First-principles data

copper diffusion in the Ru lattice
functional: RPBE+D4
remark: the same calculation in r2SCAN missed its lab check
E_m of the Cu–vacancy complex on Ru sites: 2.09 eV